DFT results

compound	space group	system	method	result
In3Al2P3Sb2	Cm	(010) facet, 8.4 Å thick film	HSEsol	ionization potential 5.6 eV
Ba2SrFe2PbO9	P-3m1	-	PBEsol+SOC	density of states within about 0.4 eV of the Fermi level 0.270 states/eV per atom; largest spin moment on one atom 3.048 μB; largest orbital moment on one atom, in size 0.016 μB
Sc8SiAs3Te4	R-3m	neutral arsenic-on-scandium antisite (next to 3 As and 3 Te), supercell size: 32 atoms	v2-sregTM	density of states within about 0.4 eV of the Fermi level 0.380 states/eV per atom
NbRh	P2/m	-	r2SCAN+SOC	density of states within about 0.4 eV of the Fermi level 0.925 states/eV per atom